## amorphous In-Ga-Zn oxide (In:Ga:Zn = 2:1:3), O atom (of a hydroxyl; neighbours Zn at 1.93 Å (which has 4 O), Zn at 2.08 Å (5 O), Zn at 2.14 Å (5 O); H at 0.976 Å; 0.98 Å from the defect) at interstitial H (charge -1; as a hydroxyl; nearest metals Zn at 2.3 Å, Zn at 2.4 Å, Zn at 2.5 Å, Zn at 2.6 Å and In at 2.8 Å)
r2SCAN meta-GGA results
remark: not checked against measurements; a learned potential made the glass; metals trap two of the electrons, and in HSE06 such forms are almost never as stable as charge +1; includes a lasting rearrangement of the glass; without the cell's charged background, about 0.2 eV higher per unit of positive charge; with the core hole its sign may differ
initial-state O 1s binding-energy shift (relative to its element's mean in the defect-free film): 0.36 eV
initial-state O 1s binding-energy shift (relative to the same atom without the defect): 0.22 eV